Calculated properties

| crystal | case | theory | remark | result |
|---|---|---|---|---|
| the reaction cyclo[CH(O)CHCHCHCHCH]* → cyclo[CCHCH(O)CHCHCH]* + H* on Rh(211) | - | optB88-vdW//rev-vdW-DF2 | not checked against measurements | surface reaction energy ΔE, each adsorbate in its own cell 0.47 eV |
| the reaction CH3C(CH2)C(CH3)CH3* → dmbd* + H* on Ru(10-15) | dmbd: 2,3-dimethylbutadiene | RPBE//rev-vdW-DF2 | not checked against measurements | surface reaction energy ΔE, each adsorbate in its own cell -0.58 eV |
| clean silicon (100) surface with buckled Si-Si dimers and p(2×2) periodicity | etch step (*Si)2(*SiBr)SiBr → (*Si)2SiBr2 + *Si (Br moving from its neighbour; once the site has reacted with 1 Br2), in-plane supercell area: 1.18 nm2 | r2SCAN+rVV10 | not checked against measurements; other bonds change too | reaction energy (to the product, at the best site found) 2.45 eV |
| amorphous Si4O5N2 | reaction Si-N + NH3 → Si-NH2 + H-N of one molecule with one Si-N bond, at one 1.76 Å bond picked as typical, with the attacked Si bonded to 3 O and 1 N, and the leaving N to 3 Si at angles of 111° and 119° to the bond | PBE0-D3(BJ) on r2SCAN+rVV10 geometries | the same calculation in r2SCAN+rVV10 missed its lab check on reaction energies; a learned potential made the glass | ΔE_r with respect to the isolated gas molecule and the empty glass host (exothermic if < 0) 1.54 eV |
| the reaction IrCp(CO)2* → Ir(CO)2* + (Cp)* on Ir(111) | - | r2SCAN+rVV10//rev-vdW-DF2 | this method puts whole depositions too far uphill | surface reaction energy ΔE, each adsorbate in its own cell -0.23 eV |
| OH-covered a-SiO2 with 4.1 OH nm⁻² | reaction O-H* + O-AlCl2* → (O)2AlCl* + HCl (later ligand exchange; following O-H* + AlCl3 → O-AlCl2* + HCl; the grafted Al is bonded to one O and one OH of the surface), 1.45 nm² simulation cell | ωB97M-V//r2SCAN+rVV10 | not checked against measurements; one patch of a glass that a learned potential made | reaction energy to separated products at the most favourable site found 1.35 eV |
| amorphous Al2O3 with 7.2 OH per nm² | reaction O-H* + Mo(cht)(CO)3 → O-Mo(CO)3(cht·H)* (Mo(cht)(CO)3 = tricarbonyl(cycloheptatriene)molybdenum), 1.11 nm² cell | r2SCAN+rVV10 | not checked against measurements; includes a surface proton's move; one patch of a glass that a learned potential made; the slab has a lower form | ΔE_rxn (separated reactants → adsorbed products, surface annealed) -0.49 eV |
| bare W(110) | reaction Hf(OtBu)4 → Hf(OtBu)3* + OtBu* (Hf(OtBu)4 = tetrakis(tert-butoxo)hafnium), 1.48 nm² cell | rev-vdW-DF2//r2SCAN+rVV10 | not checked against measurements | ΔE_rxn (separated reactants → adsorbed products, surface annealed) -3.01 eV |
| surface reaction NH3(ads) + O(ads) → NH2(ads) + OH(ads) on Mo(110) bearing 8.0 preadsorbed O per nm² | periodic surface cell of 1.12 square nanometres | RPBE//rev-vdW-DF2 | not checked against measurements | surface reaction energy ΔE, each adsorbate in its own cell 0.48 eV |
| otherwise H-terminated Si(001)-(2×1) | reaction SiH2Cl* + H* → SiH2* + HCl(g) (elimination from an adsorbed fragment; the group's Cl leaves with the other site's H) at the two atoms of one dimer (Ge-SiH2Cl and Ge-H), 2.36 nm² simulation cell | rev-vdW-DF2//r2SCAN+rVV10 | not checked against measurements; the path's product lies well above the lowest | ΔE_rxn (separated products) 2.52 eV; reaction energy to the adsorbed products, before desorption 2.28 eV; energy required to desorb the gaseous product 0.24 eV |
| the reaction Al(CH3CH(CH2)CH3)3F* + TiF3* → Al(CH3CH(CH2)CH3)2F* + Ti(CH3CH(CH2)CH3)F3* on Al-terminated γ-TiAl(110) | - | RPBE//rev-vdW-DF2 | this method puts whole depositions too far uphill; may include the slab's own magnetism | surface reaction energy ΔE, each adsorbate in its own cell -0.60 eV |
| the reaction CH3CH(CH3)NCHCH* → CH3CH(CH3)N* + C2H2* on Ni/Si-terminated NiSi(111) | - | optB88-vdW//rev-vdW-DF2 | not checked against measurements | surface reaction energy ΔE, each adsorbate in its own cell -0.10 eV |
| surface reaction Ta(CH3O)2(NH3)(ads) → Ta(CH3OH)(CH3O)(NH2)(ads) on N-terminated ε-TaN(10-11) | - | rev-vdW-DF2 | this method puts whole depositions too far uphill | surface reaction energy ΔE, each adsorbate in its own cell 0.41 eV |
| dissociation of adsorbed CHC into adsorbed C2 and an adsorbed H atom on Si-terminated PtSi(011) (axes b < a < c) | - | optB88-vdW//rev-vdW-DF2 | not checked against measurements | surface reaction energy ΔE, each adsorbate in its own cell 0.93 eV |
| the reaction C2H4* → 2 CH2* on Mo/Si-terminated tetragonal MoSi2(110) | - | RPBE//rev-vdW-DF2 | not checked against measurements | surface reaction energy ΔE, each adsorbate in its own cell 0.04 eV |
| the reaction SiCH3* → CH3* + Si* on Si-terminated CoSi2(111) precovered with 16.1 Si per nm² | 1.12 nm² cell | rev-vdW-DF2 | not checked against measurements | surface reaction energy ΔE, each adsorbate in its own cell -0.30 eV |
| *(CH3)3CNH → *(CH3)3CN + *H on Mo3Si(110) (Si-terminated) | - | rev-vdW-DF2 | not checked against measurements | surface reaction energy ΔE, each adsorbate in its own cell 0.19 eV |
| reaction Ti(CH3CH(CH3)O)2(NH2)* → Ti(CH3CH(CH3)O)2* + NH2* on N/Ti-terminated TiN(100) | - | r2SCAN+rVV10//rev-vdW-DF2 | this method puts whole depositions too far uphill | surface reaction energy ΔE, each adsorbate in its own cell 1.09 eV |
| C2H2* dissociation to CHC* and H* on the Al/Ni-terminated NiAl(110) surface at a preadsorbed I coverage of 3.2 nm⁻² | periodic surface cell of 0.94 square nanometres | RPBE//rev-vdW-DF2 | not checked against measurements | surface reaction energy ΔE, each adsorbate in its own cell 0.67 eV |
| acac-release step SiH2OC(CH3)(CHC(CH3)(O))* ⟶ acac* + SiH2* at the Ni(111) surface | acac: acetylacetonate | rev-vdW-DF2 | not checked against measurements | surface reaction energy ΔE, each adsorbate in its own cell 0.29 eV |
| reaction AlCpCl2* → AlCpCl* + Cl* on Al-terminated Al3Ta(110) | - | rev-vdW-DF2 | this method puts whole depositions too far uphill | surface reaction energy ΔE, each adsorbate in its own cell 0.49 eV |
| the reaction Nb(CO)* → Nb* + CO* on Si-terminated NbSi2(10-12) | - | r2SCAN+rVV10//rev-vdW-DF2 | this method puts whole depositions too far uphill; the surface itself rearranges | surface reaction energy ΔE, each adsorbate in its own cell 0.32 eV |
| hydroxylated hexagonal La2O3(0001), with 10.0 OH per nm² | etch step *La + *OH + HBr(g) → *La-Br + H2O(g) (HBr turning OH into H2O), in-plane supercell area: 1.20 nm2 | ωB97M-V//r2SCAN+rVV10 | not checked against measurements; the surface has many forms, and lower ones may exist; the surface is metastable, as it has a lower form | energy change of reaction, separated reactants to products after desorption -1.34 eV; lowest reaction energy found among the sites, separated reactants to separated products -1.58 eV; ΔE_rxn (separated reactants → adsorbed products, before desorption) -1.62 eV |
| amorphous HfO2 film surface with an areal OH density of 6.7/nm² | reaction O-H* + Hf(MeCp)2Me2 → O-Hf(MeCp)Me2* + MeCpH (Hf(MeCp)2Me2 = dimethylbis(methylcyclopentadienyl)hafnium) at a full inhibitor layer of butanethiol (bound by BuSH + OH* → C4H9S* + H2O; 3.3 per nm²), 1.19 nm² periodic slab model | optB88-vdW//r2SCAN+rVV10 | not checked against measurements; a surface atom is drawn up, over an unknown barrier; one patch of a glass that a learned potential made; the separated products may be too high | ΔE_r for non-interacting reactants going to non-interacting products 0.83 eV |
| clean Cu(111) surface | reaction [C4H6O2]H* + RuO4 → [C4H6O2]ORuO2(OH)* at a full inhibitor layer of butanoic acid (bound by nPrCOOH → C4H7O2* + ½ H2; 6.1 per nm²), 1.48 nm² periodic slab model | r2SCAN+rVV10 | not checked against measurements | reaction energy before product desorption, relative to the separated reactants -1.52 eV |
| amorphous MoO3 with 4.1 OH per nm² (a model of molybdenum's native oxide) | reaction O-H* + Hf(NMe2)4 → O-Hf(NMe2)3* + HNMe2 (Hf(NMe2)4 = tetrakis(dimethylamido)hafnium) at a full inhibitor layer of (dimethylamino)trimethylsilane (bound by SiMe3(NMe2) + H* → SiC3H9* + C2H7N; 2.7 per nm²), 1.46 nm² cell | rev-vdW-DF2//r2SCAN+rVV10 | not checked against measurements; a surface atom is drawn up, over an unknown barrier; may be too low, as electrons probably enter the slab's coarsely sampled conduction band; one patch of a glass that a learned potential made | reaction energy before product desorption, relative to the separated reactants -1.40 eV; ΔE_r for non-interacting reactants going to non-interacting products -0.64 eV |
| amorphous Si3N4 surface with 4.3 NH2 nm⁻² and 4.3 NH nm⁻² | reaction [C4H10O3Si]H* + HfCl4 → [C4H10O3Si]HfCl3* + HCl at a full inhibitor layer of butyltrihydroxysilane (bound by Si(nBu)(OH)3 + NH2* → SiC4H11O3* + NH3; 3.4 per nm²), 1.16 nm² periodic slab model | optB88-vdW//r2SCAN+rVV10 | not checked against measurements; its edge-sharing tetrahedra may be unusually reactive; one patch of a glass that a learned potential made; the slab has a lower form | ΔE_r for non-interacting reactants going to non-interacting products -0.59 eV |
| clean C54-TiSi2(001) surface | reaction MoCl5 → MoCl4* + Cl* at a full inhibitor layer of trimethoxy(propyl)silane (bound by Si(nPr)(OMe)3 → SiC5H13O2* + CH3O*; 1.3 per nm²), less one molecule per cell,, 1.57 nm² periodic slab model | optB88-vdW//r2SCAN+rVV10 | not checked against measurements; the slab has a lower form | reaction energy before product desorption, relative to the separated reactants -7.77 eV |
| the reaction Al(CH3)* + H* → Al* + CH4* on Al/Co-terminated CoAl(110) | - | r2SCAN+rVV10//rev-vdW-DF2 | this method puts whole depositions too far uphill; the slab's lower magnetic state isn't used | surface reaction energy ΔE, each adsorbate in its own cell 1.19 eV |
| elementary step SiH3CH3* → SiH2CH3* + H* on the Si-terminated (011) surface of MnP-type RhSi (axes b < a < c) | - | rev-vdW-DF2 | not checked against measurements | surface reaction energy ΔE, each adsorbate in its own cell -1.06 eV |
| IrH(PF3)3* decomposition to IrH(PF3)2* + PF3* on an Si-terminated IrSi(011) slab with axes labelled so that b < a < c | - | r2SCAN+rVV10//rev-vdW-DF2 | this method puts whole depositions too far uphill | surface reaction energy ΔE, each adsorbate in its own cell -1.08 eV |
| the reaction CO2* → CO* + O* on Ni-terminated δ-Ni2Si(100) (axes b < a < c) | - | RPBE//rev-vdW-DF2 | not checked against measurements | surface reaction energy ΔE, each adsorbate in its own cell -0.97 eV |